crystal; case; method; remark; core-level Ru 3d5/2 binding energy (from the Fermi level, calibrated to one measured line) [eV]; core-level Ru 3d5/2 binding-energy shift (relative to the substrate's own line) [eV]
0.25 ML O(hcp)/Ru(0001)-(2×2); "surface Ru atom (bonded to 9 Ru, and to I of the adsorbate; 1.2 Å below the adsorbate-free surface's top heavy atom; one of 2 alike) beside intact adsorbed TiI4, at a coverage of 0.99/nm²"; PBEsol ΔSCF on r2SCAN+rVV10 geometries; "its lab check passed, but had no case like this; partly dissociated, with a bond stretched by over 18%; at best metastable, as a reacted form is lower; a bond of the surface opens"; 279.61; -0.38